{"formula": "CH2NH* → CH2N* + H* on Si/Ti-terminated Ti5Si3(0001)", "xc": "harmonic transition-state theory on optB88-vdW//rev-vdW-DF2", "remark": "the same calculation in rev-vdW-DF2 missed its lab check on barriers; the program warned about an electronic state", "log₁₀ of the forward rate constant k_f (s⁻¹) at 200 °C": 8.9, "log₁₀ of the forward rate constant k_f (s⁻¹) at 300 °C": 9.7, "log₁₀ of the forward rate constant k_f (s⁻¹) at 400 °C": 10.3, "log10 of the reverse rate constant in s⁻¹ at 300 °C, per site at unit coverages": -5.7, "common logarithm of the reaction probability per molecule striking the surface from the gas at 300 °C": 0.0}
{"formula": "the reaction Zr(CH3O)(CH3)* → Zr(CH3)* + CH3O* on Al-terminated D023-ZrAl3(110)", "xc": "harmonic transition-state theory on RPBE//rev-vdW-DF2", "log₁₀ of the forward rate constant k_f (s⁻¹) at 200 °C": -1.7, "log₁₀ of the forward rate constant k_f (s⁻¹) at 300 °C": 0.7, "log₁₀ of the forward rate constant k_f (s⁻¹) at 400 °C": 2.4, "log10 of the reverse rate constant in s⁻¹ at 300 °C, per site at unit coverages": 2.7}
{"formula": "HCOOH* → HCOO* + H* on Mo(110) already carrying 2.9 × 10¹⁴ (CH3)3CN/cm²", "case": "1.75 nm² cell", "xc": "harmonic transition-state theory on RPBE//rev-vdW-DF2", "remark": "the reactant is unbound in this method, so this means little", "log₁₀ of the forward rate constant k_f (s⁻¹) at 200 °C": 10.2, "log₁₀ of the forward rate constant k_f (s⁻¹) at 300 °C": 10.7, "log₁₀ of the forward rate constant k_f (s⁻¹) at 400 °C": 11.1}
{"formula": "the reaction Hf(cyclo[CCHCHCHCH])(CH3)2(Cp)* → Hf(CH3)2(Cp)* + cyclo[CCHCHCHCH]* on Hf/N-terminated HfN(100)", "xc": "harmonic transition-state theory on optB88-vdW//rev-vdW-DF2", "remark": "the same calculation in rev-vdW-DF2 missed its lab check on barriers; a much lower path may exist", "log₁₀ of the forward rate constant k_f (s⁻¹) at 200 °C": -12.3, "log₁₀ of the forward rate constant k_f (s⁻¹) at 300 °C": -7.9, "log₁₀ of the forward rate constant k_f (s⁻¹) at 400 °C": -4.8, "log10 of the reverse rate constant in s⁻¹ at 300 °C, per site at unit coverages": -6.6}
{"formula": "surface step SiH3Cl* → SiH3* + Cl* on the Ni termination of δ-Ni2Si(100) (cell axes b < a < c) covered beforehand with 5.7 CO per nm²", "case": "1.05 nm² cell", "xc": "harmonic transition-state theory on r2SCAN+rVV10//rev-vdW-DF2", "remark": "the same calculation in rev-vdW-DF2 missed its lab check on clean surfaces' barriers; the layer rearranges into a higher form than its reference, and a lower one may exist; it may split as it lands; the barrier may be too high, as the path starts above the reactants' lowest state; no saddle was found on the path", "log₁₀ of the forward rate constant k_f (s⁻¹) at 200 °C": 3.2, "log₁₀ of the forward rate constant k_f (s⁻¹) at 300 °C": 5.1, "log₁₀ of the forward rate constant k_f (s⁻¹) at 400 °C": 6.4}
{"formula": "reaction Ru(cymene)(chd)* → Ru(cyclo[C(CH(CH2)(CH3))CHCHC(CH3)CHCH])(chd)* + H* on Ru(10-15) precovered with 11.8 H per nm²", "case": "1.69 nm² cell, chd: 1,3-cyclohexadiene, cymene: p-cymene", "xc": "harmonic transition-state theory on rev-vdW-DF2", "remark": "this method missed its lab check on clean surfaces' barriers; an adsorbate's ring lies on the surface, and has nearly left its metal; an adsorbed state may be short-lived; it may split as it lands; the barrier may be far too high, as the path may not begin at the reactant's lowest pose; may be too fast, as any rise to the separated fragments isn't counted", "log₁₀ of the forward rate constant k_f (s⁻¹) at 200 °C": 0.8, "log₁₀ of the forward rate constant k_f (s⁻¹) at 300 °C": 2.7, "log₁₀ of the forward rate constant k_f (s⁻¹) at 400 °C": 4.1}
{"formula": "elementary step *CH3C(CH2)NCH → *CH2C(CH2)NCH + *H on the Ni/Si-terminated (010) facet of NiSi in the cell setting with b < a < c", "xc": "harmonic transition-state theory on RPBE//rev-vdW-DF2", "log₁₀ of the forward rate constant k_f (s⁻¹) at 200 °C": 2.4, "log₁₀ of the forward rate constant k_f (s⁻¹) at 300 °C": 4.2, "log₁₀ of the forward rate constant k_f (s⁻¹) at 400 °C": 5.5, "log10 of the reverse rate constant in s⁻¹ at 300 °C, per site at unit coverages": 5.9}
{"formula": "reaction Cu(hfac)(cod)* → Cu(CF3C(O)CC(CF3)O)(cod)* + H* on Al-terminated θ-CuAl2(001) precovered with 3.8 CH3 per nm²", "case": "1.83 nm² cell, cod: 1,5-cyclooctadiene, hfac: hexafluoroacetylacetonate", "xc": "harmonic transition-state theory on rev-vdW-DF2", "remark": "this method missed its lab check on clean surfaces' barriers; the surface itself rearranges; a bond is so stretched that an adsorbate may be little more than its pieces; an adsorbed state may be short-lived; it may split as it lands; the search may have missed a lower arrangement of the layer; may be too fast, as any rise to the separated fragments isn't counted", "log₁₀ of the forward rate constant k_f (s⁻¹) at 200 °C": -11.0, "log₁₀ of the forward rate constant k_f (s⁻¹) at 300 °C": -6.6, "log₁₀ of the forward rate constant k_f (s⁻¹) at 400 °C": -3.6}
{"formula": "*CH2CHCH2 → *CH2CHCH + *H over Ir(100)", "xc": "harmonic transition-state theory on r2SCAN+rVV10//rev-vdW-DF2", "remark": "the same calculation in rev-vdW-DF2 missed its lab check on barriers", "log₁₀ of the forward rate constant k_f (s⁻¹) at 200 °C": 11.8, "log₁₀ of the forward rate constant k_f (s⁻¹) at 300 °C": 12.0, "log₁₀ of the forward rate constant k_f (s⁻¹) at 400 °C": 12.2, "log10 of the reverse rate constant in s⁻¹ at 300 °C, per site at unit coverages": 5.8}
{"formula": "*CHCHCHCCHCH → *CHCHCCHCCH + *H over Rh(100)", "xc": "harmonic transition-state theory on rev-vdW-DF2", "remark": "this method missed its lab check on barriers", "log₁₀ of the forward rate constant k_f (s⁻¹) at 200 °C": 8.4, "log₁₀ of the forward rate constant k_f (s⁻¹) at 300 °C": 9.2, "log₁₀ of the forward rate constant k_f (s⁻¹) at 400 °C": 9.8, "log10 of the reverse rate constant in s⁻¹ at 300 °C, per site at unit coverages": 5.3}
{"formula": "reaction Al(acac)I* → Al(acac)* + I* on Al-terminated Ni2Al3(10-11)", "case": "acac: acetylacetonate", "xc": "harmonic transition-state theory on RPBE//rev-vdW-DF2", "remark": "the saddle is mainly another motion than the bond's breaking", "log₁₀ of the forward rate constant k_f (s⁻¹) at 200 °C": 8.6, "log₁₀ of the forward rate constant k_f (s⁻¹) at 300 °C": 9.3, "log₁₀ of the forward rate constant k_f (s⁻¹) at 400 °C": 9.9, "log10 of the reverse rate constant in s⁻¹ at 300 °C, per site at unit coverages": 8.0}
{"formula": "reaction Al(C2H5)2(dmap)* → Al(C2H5)(dmap)* + C2H5* on Al-terminated NiAl(100)", "case": "dmap: 1-dimethylamino-2-propoxide", "xc": "harmonic transition-state theory on r2SCAN+rVV10//rev-vdW-DF2", "remark": "the same calculation in rev-vdW-DF2 missed its lab check on barriers; no saddle was found on the path", "log₁₀ of the forward rate constant k_f (s⁻¹) at 200 °C": 13.0, "log₁₀ of the forward rate constant k_f (s⁻¹) at 300 °C": 13.1, "log₁₀ of the forward rate constant k_f (s⁻¹) at 400 °C": 13.1, "log10 of the reverse rate constant in s⁻¹ at 300 °C, per site at unit coverages": 5.7, "common logarithm of the reaction probability per molecule striking the surface from the gas at 300 °C": 0.0}
{"formula": "AlI3* dissociation to AlI2* and I* on the Al/Co-terminated CoAl(110) surface at a preadsorbed Cl coverage of 6.6 nm⁻²", "case": "0.91 nm² cell", "xc": "harmonic transition-state theory on optB88-vdW//rev-vdW-DF2", "remark": "the same calculation in rev-vdW-DF2 missed its lab check on clean surfaces' barriers; the layer rearranges into a higher form than its reference, and a lower one may exist; the saddle has no imaginary mode on a rigid slab; may be too fast, as any rise to the separated fragments isn't counted", "log₁₀ of the forward rate constant k_f (s⁻¹) at 200 °C": 4.5, "log₁₀ of the forward rate constant k_f (s⁻¹) at 300 °C": 5.9, "log₁₀ of the forward rate constant k_f (s⁻¹) at 400 °C": 6.9}
{"formula": "reaction TiCpCl3* → Ti(cyclo[CCHCHCHCH])Cl3* + H* on Al-terminated γ-TiAl(110) precovered with 17.5 Al per nm²", "case": "1.37 nm² cell", "xc": "harmonic transition-state theory on RPBE//rev-vdW-DF2", "remark": "an adsorbed state may be short-lived; the barrier may be too low, as DFT didn't follow the whole path; the saddle is mainly another motion than the bond's breaking; may be too fast, as any rise to the separated fragments isn't counted", "log₁₀ of the forward rate constant k_f (s⁻¹) at 200 °C": 0.1, "log₁₀ of the forward rate constant k_f (s⁻¹) at 300 °C": 2.2, "log₁₀ of the forward rate constant k_f (s⁻¹) at 400 °C": 3.7}
{"formula": "the reaction SiFI2* → SiFI* + I* on Si-terminated Mo5Si3(110)", "xc": "harmonic transition-state theory on rev-vdW-DF2", "remark": "this method missed its lab check on barriers; further bonds break past the saddle", "log₁₀ of the forward rate constant k_f (s⁻¹) at 200 °C": 11.9, "log₁₀ of the forward rate constant k_f (s⁻¹) at 300 °C": 12.0, "log₁₀ of the forward rate constant k_f (s⁻¹) at 400 °C": 12.1, "log10 of the reverse rate constant in s⁻¹ at 300 °C, per site at unit coverages": 4.0}
{"formula": "reaction Si2Cl6* → 2 SiCl3* on Co/Si-terminated CoSi(100) precovered with 1.9 (EtCp) per nm²", "case": "1.56 nm² cell", "xc": "harmonic transition-state theory on optB88-vdW//rev-vdW-DF2", "remark": "the same calculation in rev-vdW-DF2 missed its lab check on clean surfaces' barriers; the barrier may be far too high, as the top wasn't joined to the reactant; no saddle, as the path falls straight to the products; may be too fast, as any rise to the separated fragments isn't counted", "log₁₀ of the forward rate constant k_f (s⁻¹) at 200 °C": -1.1, "log₁₀ of the forward rate constant k_f (s⁻¹) at 300 °C": 1.2, "log₁₀ of the forward rate constant k_f (s⁻¹) at 400 °C": 2.7, "log10 of the reactive uptake coefficient at 300 °C, excluding site blocking by the layer": -2.5}
{"formula": "the reaction CNH* → CN* + H* on Si-terminated HfSi(210) (axes b < c < a)", "xc": "harmonic transition-state theory on r2SCAN+rVV10//rev-vdW-DF2", "remark": "the same calculation in rev-vdW-DF2 missed its lab check on barriers", "log₁₀ of the forward rate constant k_f (s⁻¹) at 200 °C": 4.5, "log₁₀ of the forward rate constant k_f (s⁻¹) at 300 °C": 6.2, "log₁₀ of the forward rate constant k_f (s⁻¹) at 400 °C": 7.3, "log10 of the reverse rate constant in s⁻¹ at 300 °C, per site at unit coverages": 4.8}
{"formula": "dissociation of adsorbed WOF3 into adsorbed WOF2 and F on O-covered, Si-terminated tetragonal WSi2(112) (12.9 O nm⁻²)", "case": "1.24 nm² cell", "xc": "harmonic transition-state theory on RPBE//rev-vdW-DF2", "remark": "the surface itself rearranges; the layer rearranges into a higher form than its reference, and a lower one may exist; may include a further rebuilding of the surface; may be too fast, as any rise to the separated fragments isn't counted; a reactant or product has no intact minimum; further bonds break past the saddle", "log₁₀ of the forward rate constant k_f (s⁻¹) at 200 °C": 12.6, "log₁₀ of the forward rate constant k_f (s⁻¹) at 300 °C": 12.6, "log₁₀ of the forward rate constant k_f (s⁻¹) at 400 °C": 12.7}
{"formula": "reaction Ta((CH3)3CN)(N(CH3)2)3(NH3)* → Ta((CH3)3CN)(N(CH3)2)3(NH2)* + H* on N-terminated ε-TaN(10-11)", "xc": "harmonic transition-state theory on optB88-vdW//rev-vdW-DF2", "remark": "the same calculation in rev-vdW-DF2 missed its lab check on barriers; a pose with a barely broken bond is lower; further bonds break past the saddle", "log₁₀ of the forward rate constant k_f (s⁻¹) at 200 °C": 10.6, "log₁₀ of the forward rate constant k_f (s⁻¹) at 300 °C": 11.1, "log₁₀ of the forward rate constant k_f (s⁻¹) at 400 °C": 11.4}
{"formula": "reaction Ti(CH3CH(CH3)O)4* → Ti(CH3CH(CH3)O)3* + CH3CH(CH3)O* on Si-terminated C54-TiSi2(111) precovered with 13.2 H per nm²", "case": "1.82 nm² cell", "xc": "harmonic transition-state theory on optB88-vdW//rev-vdW-DF2", "remark": "the same calculation in rev-vdW-DF2 missed its lab check on clean surfaces' barriers; the surface itself rearranges; the layer has a lower arrangement that the search missed; the saddle has no imaginary mode on a rigid slab; the search may have missed a lower arrangement of the layer; may include a further rebuilding of the surface; may be too fast, as any rise to the separated fragments isn't counted", "log₁₀ of the forward rate constant k_f (s⁻¹) at 200 °C": -0.9, "log₁₀ of the forward rate constant k_f (s⁻¹) at 300 °C": 1.6, "log₁₀ of the forward rate constant k_f (s⁻¹) at 400 °C": 3.3}
{"formula": "reaction Al(N(CH3)2)2(CH3)* → Al(N(CH3)2)(CH3)* + N(CH3)2* on Al-terminated Al3Ti(110) precovered with 8.6 C per nm²", "case": "1.4 nm² cell", "xc": "harmonic transition-state theory on rev-vdW-DF2", "remark": "this method missed its lab check on clean surfaces' barriers; the surface itself rearranges; the layer rearranges into a lower form than its reference; the layer has a lower arrangement that the search missed; counts from the reactant's rearranged layer; may include a further rebuilding of the surface", "log₁₀ of the forward rate constant k_f (s⁻¹) at 200 °C": 8.8, "log₁₀ of the forward rate constant k_f (s⁻¹) at 300 °C": 9.7, "log₁₀ of the forward rate constant k_f (s⁻¹) at 400 °C": 10.2, "log10 of the reverse rate constant in s⁻¹ at 300 °C, per site at unit coverages": 7.3}
{"formula": "the reaction Si2Cl6* → SiCl2SiCl3* + Cl* on Si-terminated tetragonal MoSi2(112) precovered with 3.2 N(CH3)2 per nm²", "case": "1.24 nm² cell", "xc": "harmonic transition-state theory on r2SCAN+rVV10//rev-vdW-DF2", "remark": "the same calculation in rev-vdW-DF2 missed its lab check on clean surfaces' barriers; the barrier may be too low, as DFT didn't follow the whole path; may be too fast, as any rise to the separated fragments isn't counted", "log₁₀ of the forward rate constant k_f (s⁻¹) at 200 °C": 2.4, "log₁₀ of the forward rate constant k_f (s⁻¹) at 300 °C": 4.3, "log₁₀ of the forward rate constant k_f (s⁻¹) at 400 °C": 5.7, "log10 of the reactive uptake coefficient at 300 °C, excluding site blocking by the layer": -7.7}
{"formula": "SiCl2N(CH3)2* → SiClN(CH3)2* + Cl* on Co/Si-terminated CoSi2(110)", "xc": "harmonic transition-state theory on rev-vdW-DF2", "remark": "this method missed its lab check on barriers", "log₁₀ of the forward rate constant k_f (s⁻¹) at 200 °C": 10.6, "log₁₀ of the forward rate constant k_f (s⁻¹) at 300 °C": 11.2, "log₁₀ of the forward rate constant k_f (s⁻¹) at 400 °C": 11.7, "log10 of the reverse rate constant in s⁻¹ at 300 °C, per site at unit coverages": 12.1}
{"formula": "the reaction Cu(dmap)* → Cu(CH3N(CH3)CH2C(CH3)O)* + H* on Al/Cu-terminated η2-CuAl(001) (axes b < c < a)", "case": "dmap: 1-dimethylamino-2-propoxide", "xc": "harmonic transition-state theory on optB88-vdW//rev-vdW-DF2", "remark": "the same calculation in rev-vdW-DF2 missed its lab check on barriers; the barrier may be too low, as DFT didn't follow the whole path", "log₁₀ of the forward rate constant k_f (s⁻¹) at 200 °C": -0.3, "log₁₀ of the forward rate constant k_f (s⁻¹) at 300 °C": 2.1, "log₁₀ of the forward rate constant k_f (s⁻¹) at 400 °C": 3.8, "log10 of the reverse rate constant in s⁻¹ at 300 °C, per site at unit coverages": 3.9}
{"formula": "decomposition of SiH3Cl* to SiH2Cl* + H* over silicon-terminated NiSi2(111) with preadsorbed nickel (15.6 atoms/nm²)", "case": "1.15 nm² cell", "xc": "harmonic transition-state theory on optB88-vdW//rev-vdW-DF2", "remark": "the same calculation in rev-vdW-DF2 missed its lab check on clean surfaces' barriers", "log₁₀ of the forward rate constant k_f (s⁻¹) at 200 °C": 11.6, "log₁₀ of the forward rate constant k_f (s⁻¹) at 300 °C": 11.9, "log₁₀ of the forward rate constant k_f (s⁻¹) at 400 °C": 12.1, "log10 of the reverse rate constant in s⁻¹ at 300 °C, per site at unit coverages": 12.7, "common logarithm of the reaction probability per molecule striking the surface from the gas at 300 °C": 0.0}
{"formula": "Langmuir–Hinshelwood step TaF5* + H* → TaF4* + HF* on H-precovered (17.2 H per nm²), Al-terminated Al3Ta(110)", "case": "1.4 nm² cell", "xc": "harmonic transition-state theory on r2SCAN+rVV10//rev-vdW-DF2", "remark": "the same calculation in rev-vdW-DF2 missed its lab check on clean surfaces' barriers; the surface itself rearranges; the barrier may be too high, as the path starts above the reactants' lowest state; the layer rearranges into a higher form than its reference, and a lower one may exist; the search may have missed a lower arrangement of the layer; may include a further rebuilding of the surface; only an estimate, as no saddle converged; may be too fast, as any rise to the separated fragments isn't counted", "log10 of the forward rate constant in site⁻¹ s⁻¹ at 200 °C and unit coverages": -36.0, "log10 of the forward rate constant in site⁻¹ s⁻¹ at 300 °C and unit coverages": -27.7, "log10 of the forward rate constant in site⁻¹ s⁻¹ at 400 °C and unit coverages": -21.8}
{"formula": "elementary step AlH(CH3)2* → Al(CH3)2* + H* on RuAl(100) (Al termination) with PF3 pre-adsorbed at 1.9 per nm²", "case": "1.07 nm² cell", "xc": "harmonic transition-state theory on rev-vdW-DF2", "remark": "this method missed its lab check on clean surfaces' barriers; it may split as it lands", "log₁₀ of the forward rate constant k_f (s⁻¹) at 200 °C": 4.4, "log₁₀ of the forward rate constant k_f (s⁻¹) at 300 °C": 6.1, "log₁₀ of the forward rate constant k_f (s⁻¹) at 400 °C": 7.2}
{"formula": "reaction Ti(C6H6)2* → Ti(cyclo[CCHCHCHCHCH])(C6H6)* + H* on N/Ti-terminated TiN(100)", "xc": "harmonic transition-state theory on optB88-vdW//rev-vdW-DF2", "remark": "the same calculation in rev-vdW-DF2 missed its lab check on barriers; the barrier may be too low, as DFT didn't follow the whole path", "log₁₀ of the forward rate constant k_f (s⁻¹) at 200 °C": 3.3, "log₁₀ of the forward rate constant k_f (s⁻¹) at 300 °C": 5.0, "log₁₀ of the forward rate constant k_f (s⁻¹) at 400 °C": 6.1, "log10 of the reverse rate constant in s⁻¹ at 300 °C, per site at unit coverages": 2.9, "common logarithm of the reaction probability per molecule striking the surface from the gas at 300 °C": -2.8}